Simulation summary

C2TiZr (#166), phosphorus dopant on a carbon site, 25% P
functional: AM05
density of states N(E) averaged over approximately EF ± 0.4 eV: 0.220 states/eV per atom